| compound | space group | theory | result |
|---|---|---|---|
| In2W2O7 | P-1 | r2SCAN | calculated Kane parameter E_p for the transition across the lowest direct bandgap 1.13 eV |
| potassium zinc orthophosphate | P6₃, #173 | r2SCAN | frequency of the highest optical mode at q = 0 neglecting LO–TO splitting 1161 cm^-1; frequency of the most intense IR-active mode 1019 cm^-1; IR intensity ratio I_max/ΣI 47 %; IR intensity of the strongest mode 1821 km/mol per formula unit; ΣI_IR/V (all modes) 38.05 km/mol per Å³ |
| HgTl3Bi | R3m | PBEsol | full-QHA α_V/3 at 300 K (PBEsol) 50.2 ×10⁻⁶ K⁻¹; proportion of the expansion from γ > 0 modes offset by γ < 0 modes at 300 K in PBEsol 0.0 %; isentropic temperature-pressure coefficient (PBEsol, 300 K) 19.9 K/GPa |
| CaNiGe | P4/nmm, #129 | r2SCAN | cell volume per atom 19.1 Å^3/atom |
| Ca₂Ru₂Si | Immm, #71 | r2SCAN, from the optical spectrum | Drude plasma frequency 3.29 eV |
| RbNaSiO₃ | Aea2, #41 | r2SCAN | magnetic moment 0.00 μB/atom |
| chromium diphosphide | Pnnm, #58 | r2SCAN+rVV10 | formation energy from the elements -0.43 eV/atom |
| K2In2Al3F13 | P-1 | r2SCAN+rVV10 | mass density 3.73 g/cm3; formation energy with respect to competing phases 19 meV/atom; cohesive energy 4.85 eV/atom |
| KTm₂PS₂ | P3̄m1, #164 | r2SCAN | formation energy from the elements -2.08 eV/atom |
| tungsten(V) oxytrichloride | Imm2, #44 | derived from perturbation theory for the dielectric response (r2SCAN) | largest principal refractive index 2.33; largest principal value of Z*(W) 9.43 e |
| V₆IrGa | Pm3̄, #200 | phonons alone in r2SCAN, at 300 K | electron mean free path at 300 K 2.2 nm |
| ordered InI₀.₅Br₀.₅ | Fm3̄m, #225 | r2SCAN+rVV10 | mass density 5.46 g/cm3; formation energy with respect to competing phases 64 meV/atom; cohesive energy 2.62 eV/atom |